r²SCAN+rVV10 predicts that the band of the bend of OH bonded to Si (mixed with the Si-O stretch of OH bonded to Si; motion of the slab's own bonds; one mode per cell) at the reacting site before the step O-H* + Si(nPr)Cl3 → O-SiCl3* + C3H8 on α-cristobalite SiO2(101) with 4.9 single silanols per nm² (1.6 nm² cell) (remark: not checked against measurements) has an integrated IR absorption intensity per cell, polarised along the surface normal of 2.2 km/mol.